DFT results

formula & symmetry & case & theory & remark & result \\
\hline
hafnon (hafnium orthosilicate) & - & complex of a B atom occupying a Si lattice site and an O vacancy, charge +2, spin 1/2, about Cs symmetry, nucleus: Hf with 8 O at 2.10 to 2.26 Å, 4.15 Å from the atom with the most spin, mean of 2 alike & r²SCAN on HSE06 geometries & - & net spin within the atom's Voronoi cell -0.002 electrons \\
cubic yttria & Ia$\bar{3}$, No. 206 & complex of a N atom occupying an O lattice site and a N atom occupying an O lattice site, charge +2, spin 1, about C2 symmetry, nucleus: Y with 5 O at 2.17 to 2.28 Å and 1 N at 2.56 Å, 2.56 Å from the atom with the most spin, mean of 4 alike & r²SCAN on HSE06 geometries & - & net spin within the atom's Voronoi cell 0.027 electrons \\
3C-silicon carbide & F$\bar{4}$3m, No. 216 & Mo atom occupying a Si lattice site, 3C polytype, charge 0, spin 1, about Td symmetry, nucleus: Si with 4 C at 1.89 Å, 4.36 Å from the atom with the most spin, mean of 6 alike & r²SCAN on HSE06 geometries & - & net spin within the atom's Voronoi cell 0.000 electrons \\
hexagonal lanthana & P$\bar{3}$m1, No. 164 & complex of a Hf atom occupying a La lattice site and a La vacancy, charge -1, spin 1/2, about C1 symmetry, nucleus: Hf with 6 O at 2.07 to 2.15 Å, part of the defect, 3.37 Å from the atom with the most spin & DD-PBE0 on HSE06 geometries & this charge is never the stable one; not fully relaxed & net spin within the atom's Voronoi cell -0.006 electrons \\
HfO$_2$ (hafnia) & Pca2$_1$, No. 29 & complex of a Mg atom occupying a Hf lattice site and an O vacancy, charge +1, spin 1/2, on the O site with 3 Hf at a mean 2.10 Å, about C1 symmetry, nucleus: Hf with 7 O at 2.04 to 2.24 Å, 2.24 Å from the atom with the most spin & HSE06 & this charge is never the stable one; the electron may be partly the host's own & net spin within the atom's Voronoi cell -0.011 electrons; PAW-sphere p spin population of the atom -0.001 electrons; integrated d spin density inside the atomic PAW sphere -0.011 electrons \\
diamond cubic Si & Fd-3m & Zn on Si's site next to interstitial Cr, charge +1, spin 3/2, about C3v symmetry, nucleus: Si with 4 Si at 2.34 to 2.35 Å, 4.9 Å from the atom with the most spin, mean of 3 alike & DD-PBE0 on HSE06 geometries & may be spin-contaminated & net spin within the atom's Voronoi cell 0.010 electrons \\
zinc-blende gallium(III) phosphide & F$\bar{4}$3m, No. 216 & Cr atom occupying a Ga lattice site, charge 0, spin 3/2, about C3v symmetry, nucleus: Cr with 4 P at 2.36 to 2.38 Å, part of the defect and with the most spin & PBEsol on HSE06 geometries & - & net spin within the atom's Voronoi cell 2.986 electrons \\
HfZrO4 & Pc & C on O's site next to Y on Zr's site, polar orthorhombic phase, Hf and Zr in alternate (001) planes, charge 0, spin 1/2, on the O site with 2 Hf and 1 Zr at a mean 2.11 Å, about C1 symmetry, nucleus: Y with 7 O at 2.16 to 2.99 Å and 1 C at 2.52 Å, part of the defect, 2.52 Å from the atom with the most spin & HSE06 & this charge is never the stable one & net spin within the atom's Voronoi cell 0.051 electrons; s-orbital spin population in the atom's PAW sphere 0.007 electrons; PAW-sphere p spin population of the atom 0.027 electrons; integrated d spin density inside the atomic PAW sphere 0.043 electrons; f-electron spin density integrated over the atomic PAW sphere 0.006 electrons \\
zinc-blende GaAs & F-43m & As on Ga's site next to Te on As's site, charge 0, spin 1/2, about C3v symmetry, nucleus: Te with 3 Ga at 2.63 Å, part of the defect, 3.43 Å from the atom with the most spin & DD-PBE0 on HSE06 geometries & - & net spin within the atom's Voronoi cell 0.022 electrons \\
zinc-blende Si$_{0.5}$Ge$_{0.5}$ & F$\bar{4}$3m, No. 216 & Ir atom occupying a Si lattice site, an ordered alloy, charge 0, spin 1/2, about C3v symmetry, nucleus: Si with 4 Ge at 2.40 Å, 7.93 Å from the atom with the most spin, mean of 3 alike & r²SCAN on HSE06 geometries & - & net spin within the atom's Voronoi cell 0.009 electrons \\
quartz (silicon dioxide) & P3$_2$21, No. 154 & complex of a Ga atom occupying a Si lattice site and a Sn atom occupying a Si lattice site, charge 0, spin 1/2, about C1 symmetry, nucleus: Si with 4 O at 1.59 to 1.62 Å, 3.34 Å from the atom with the most spin & PBEsol on HSE06 geometries & - & net spin within the atom's Voronoi cell -0.001 electrons \\
monoclinic zirconium dioxide & P2$_1$/c, No. 14 & Ru atom occupying a Zr lattice site, charge -3, spin 1/2, about C1 symmetry, nucleus: Zr with 7 O at 2.12 to 2.30 Å and 1 Ru at 2.68 Å, 2.68 Å from the atom with the most spin & r²SCAN on HSE06 geometries & this charge is never the stable one & net spin within the atom's Voronoi cell -0.026 electrons \\